First-principles data

Calculations on WO(C2H5)Cl3 adsorbed on W(110) with rev-vdW-DF2 (remark: some starts fell apart, so it may be short-lived) yield a minimum W-W bond length between adsorbate and surface of 2.57 Å, a shortest adsorbate-to-substrate C–W bond distance of 2.54 Å, a shortest adsorbate-to-substrate H–W bond distance of 1.96 Å, a shortest adsorbate-to-substrate Cl–W bond distance of 2.55 Å, a shortest adsorbate-to-substrate O–W bond distance of 2.09 Å and a W-C bond length of the adsorbed species of 2.14 Å.